Computed values

When the point defect C(i)[0] in MgAu6Zn5 (C2/m, #12) (24-atom supercell) is calculated with BEEF-vdW, the density of states within about 0.4 eV of the Fermi level is 0.272 states/eV per atom. When Nb2AlC MAX phase is calculated with HSE12s, the density of states within about 0.4 eV of the Fermi level is 0.294 states/eV per atom.